Calculated properties

With r2SCAN+rVV10, we obtain for hexagonal pentaniobium trisilicide a calculated electronic band gap of 0.00 eV. As measured, Nb5Si3 (I4/mcm) has a band gap of 0 eV (metallic, no gap).
Calculations on In3Te4 (space group R-3m) with optB88-vdW yield a calculated electronic band gap of 0.00 eV.